Computed values

According to r2SCAN molecular dynamics, the O knock-on in Si₂N₂O (sinoite phase, lattice parameters c < b < a, knock-on atom bound to 2 Si, supercell of 200 atoms at 0 K, launched in the [-0.15 1 0.99] direction, 64° from head-on toward a bonded neighbour, O atom 3.3 Å ahead and 0.7 Å off the launch line) (remark: not checked against measurements) has a stored energy E_stored of the relaxed displacement damage from a primary knock-on atom of 15.7 eV of 8.48 eV and a stored energy E_stored of the relaxed displacement damage from a primary knock-on atom of 17.2 eV of 7.38 eV.

According to DFT (r2SCAN), a recoiling Ga atom in GaSb in F-43m (bonded to 4 Sb, 144-atom cell at 0 K, kicked along [0.27 -0.77 1], 48° from pointing at a bonded neighbour, on a line that passes 1.1 Å from the Ga atom 4.2 Å ahead, one trajectory after a recoil of 7.57 eV) (remark: not checked against measurements) has an excess energy of the relaxed damaged cell over the undamaged cell of 4.08 eV.